Computed values

## gaseous NEt3, name: triethylamine
binary-encounter-Bethe (BEB) theory on Hartree-Fock orbitals with an ωB97M-V threshold results
remark: not checked against measurements
position of the maximum in the electron ionisation cross-section: 76 eV

## solution reaction HF + SiF₃(OB(OH)₂) → SiF₄ + B(OH)₃ (solvent: water), undissociated molecules at 1 mol/L in pure water, no explicit solvent
DLPNO-CCSD(T)/CBS//B3LYP-D4 plus ωB97M-V/SMD solvation results
remark: ωB97M-V favors borates' fluorination far too much, to judge by measurements; the continuum hydrates HF too weakly
reaction Gibbs energy ΔrG at 25 °C: -27.9 kJ/mol

## amorphous mixed oxide of indium, gallium and zinc in the atomic proportions 1:3:2, 12 In atoms, defect-free, quenched sample 7
DFT (r2SCAN) results
remark: not checked against measurements; a learned potential made the glass
initial-state contribution to the indium 1s binding-energy shift, averaged over the 7 atoms bonded to 5 O and referenced to the average of all indium atoms: -0.01 eV
initial-state contribution to the indium 1s binding-energy shift, averaged over the 3 atoms bonded to 6 O and referenced to the average of all indium atoms: -0.01 eV

## As_2O≡Ga• centre near the interface of Al₂O₃ on Ga-terminated GaAs(001), 0.5 Å into the GaAs from interface 2, the lower cation-terminated (001) face of GaAs against Al2O3
TASK results
remark: one site in one model; the same calculation in HSE06 failed its lab check on Si and SiC
E(+1/0) − EV, with EV of GaAs: 0.64 eV
E(0/-1) − EV, with EV of GaAs: 1.07 eV